DFT results

* Hf₅PbSnB₈ (P3m1, trigonal): r²SCAN volume 12.7 Å³ per atom
* La2ThV2N6 (I4/mmm): GGA-PBEsol volume 13.2 Å³ per atom